When hexagonal La4CaSi3O13 (P63, hexagonal) is calculated with Meep, on r2SCAN with the gap of HSE06, the wire-grid extinction ratio at 193 nm is 0.5 dB and the wire-grid transmittance at 193 nm is 94 %.